Calculated properties

According to r2SCAN + Boltzmann transport with a constant mean free path, orthorhombic RhGe (r2SCAN structure, axes b < a < c) (remark: this method missed its lab check; so anisotropic that a polycrystal's value can lie far from the mean) has an apparent carrier conc. n_Hall at 295 K (from magnitude of avg. RH) of 2.62 ×10²² cm⁻³ and a Hall mobility at 295 K divided by the mean free path in nm of 1.70 cm²/(V s). According to optB88-vdW//r2SCAN+rVV10, the reaction [C2H3O2]* + MoO2(acac)2 → acac* + [C2H3O2]MoO2(acac) (MoO2(acac)2 = bis(acetylacetonato)dioxomolybdenum) at a full inhibitor layer of acetic acid (bound by AcOH + NH2* → C2H3O2* + NH3; 4.3 per nm²), less one molecule per cell, on amorphous Si3N4 with surface densities of 4.3 NH2 and 4.3 NH per nm² (1.16 nm² cell) (remark: not checked against measurements; a higher saddle may lie on the way; a structure isn't fully relaxed; crowded by its periodic images; from a constrained structure, not a true saddle; its edge-sharing tetrahedra may be unusually reactive; one patch of a glass that a learned potential made; the slab has a lower form) has an activation barrier from the adsorbed state of 3.43 eV. According to r2SCAN-D4/SMD//B3LYP-D4, Si(NH2)3–N(CH3)SiH3 + H2O (aqueous Si–N cleavage, SiCN cluster model) (3 further explicit waters, in pure water, associative path) (remark: this method missed its lab check) has a ΔG(INT3, adduct) vs. separated reactants at 25 °C of 49.8 kJ mol⁻¹, a G_rel of the 4th TS (Si–N bond-breaking step, 25 °C, separated reactants as reference) of 60.7 kJ mol⁻¹ and a Gibbs free energy change from the separated reactants to the product complex at 25 °C of -64.2 kJ mol⁻¹. At the ωB97M(2)//PBE0-D3(BJ) level, gaseous ReCl2 shows an energy of the quartet relative to the sextet of 63.0 kJ/mol. At the r2SCAN+rVV10 level, a proton bound to O at the 180° domain wall on (100) in tetragonal BaTiO3 (with a and b clamped to SrTiO3, charge +1, defect at (0.5, 0.5, 0) of the non-polar parent's cell, one defect per 65 Å² of wall) (remark: not checked against measurements; uncorrected for its images' field, which can attract the wall) shows a defect binding energy at the domain wall, where positive values favor binding of 0.030 eV and an absolute difference in defect energy between the two domains of 0.000 eV. At the ωB97X-D3(BJ) level, the vapor-phase reaction of the amidinate Ir(Me-amd)(CO) with NH3 yielding IrH(Me-amd)(NH2)(CO) (Me-amd: N,N'-dimethylacetamidinate) shows a N–H distance in the product (broken bond) of 3.08 angstrom, a Mayer bond order (MBO) of the cleaved N–H bond in the product of 0.04, a newly formed Ir–N bond distance in the product of 1.95 angstrom, a MBO(Ir–N) for the new bond in the product of 1.06, a newly formed Ir–H bond distance in the product of 1.55 angstrom and a MBO(Ir–H) for the new bond in the product of 0.94. According to PBEsol on r2SCAN+rVV10 geometries, a ferroelectric o-phase (Pca21) Hf0.5Zr0.5O2 (001) layer between two grounded N-terminated NbN (111) contacts (8 cation planes thick, ordered alloy, rock-salt NbN strained to fit the film, abrupt single-domain model, polarization counted from cubic fluorite) (remark: the same calculation in HSE06 missed its lab check; an electrode reconstructed) has a conduction-band offset from the electrode Fermi level (P away from the interface) of 1.82 eV, an electron barrier height for polarization directed toward the interface of 3.10 eV, a depth of the valence-band maximum below the electrode Fermi level (P away from the interface) of 2.30 eV and a p-type Schottky barrier with polarisation pointing towards the interface of 1.02 eV. According to CCSD(T)//ωB97X-D3(BJ), the gas-phase reaction e + Se(OH)2 → OH⁺ + Se(OH) + 2e (remark: not checked against measurements) has a thermochemical threshold Eth(0 K) of 15.82 eV. According to LAK on r2SCAN geometries, crystalline InGaZnO4 (R3m) at a substitutional Hf doping level of 3.1×10²¹/cm³ (Zn-site fraction 25%) (crystal with Ga and Zn in separate layers, periodic array of neutral dopants, at the undoped r2SCAN lattice, no spin-orbit coupling) (remark: not checked against measurements; the valence band edge is ill-defined) has a shift on doping of the fourth-lowest level into which the valence band edge splits of -0.527 eV and a spectral weight of the fourth-lowest level into which the valence band edge splits of 31 %. At the rev-vdW-DF2 level, CH3 adsorbed on Ru(0001) precovered with 1.9 (EtCp) per nm² (1.59 nm² cell) shows a q_ads (Bader) of -0.34 e, an adsorption-induced work function change of -0.16 eV and a highest-frequency harmonic mode of the adsorbate of 2783 1/cm. According to r2SCAN+rVV10, one Ir atom adsorbed on free-standing monolayer h-BN perforated by a six-atom (one-ring) hole (remark: this method missed its lab check) has an E_sheet + E_free atom − E_sheet+atom at the most stable site of 7.13 eV, a most favorable site energy measured from bulk iridium of 0.45 eV and a lowest-energy-site energy with respect to an adatom on the pristine monolayer of -6.06 eV. According to r2SCAN + a Boltzmann size-effect model, LiIrAl2 (space group Fm-3m) ((111) top surface, current along [10-1], single crystal with fully diffuse surfaces) (remark: not checked against measurements; its bulk resistivity comes from a calculation that missed its lab check) has a line resistivity at 295 K (5 nm CD, aspect ratio 1) of 25.9 uOhm cm, a line resistivity at 295 K (10 nm CD, aspect ratio 1) of 17.9 uOhm cm and a line resistivity at 295 K (20 nm CD, aspect ratio 1) of 13.7 uOhm cm. According to r2SCAN ΔSCF, an O atom (bonded to 3 Hf at 2.05 to 2.09 Å; 4.1 Å into the amorphous HfO2 from the electrode's outer plane) in a stack of amorphous HfO2 sandwiched between TiN(001) electrodes with 5.2 additional O atoms/nm² (remark: atoms' shifts narrowly missed their lab check; one small model of the interface; the stack has a lower, rebuilt form; the oxide's binding energies are probably too high) has an O 1s CEBE (zero at EF, scale calibrated to one measured line) of 529.92 eV. According to DFT-r2SCAN, interstitial F in amorphous In-Ga-Zn oxide (In:Ga:Zn = 3:2:1) (at a site where it rests at charge -1 as a fluoride ion, with F bonded to In at 2.15 Å, In at 2.27 Å, Fermi level at the conduction band minimum, against ½F2) (remark: a learned potential made the glass; not checked against measurements; one site in one model) has a formation energy in charge state -1 of -3.11 eV. According to B2GP-PLYP-D3(BJ)//ωB97X-D3(BJ), the gas-phase dissociative electron attachment e⁻ + CoCl(CO)2 → CoCl(CO)⁻ + CO (remark: not checked against measurements) has a thermochemical threshold Eth(0 K) of -0.32 eV. At the PBEsol ΔSCF on r2SCAN+rVV10 geometries level, a Ga atom (in C2H6Ga; bonded to 2 C, and to 2 O of the surface) of the adsorbed product of the step O-H* + GaMe3 → O-GaMe2* + CH4 on α-cristobalite SiO2(101) with 4.9 single silanols per nm² (coverage 0.61 per nm²) (remark: not checked against measurements; the product may have lower forms) shows a ΔBE(Ga 2p3/2) relative to Ga bonded to 3 C in GaMe3(g) of -0.27 eV.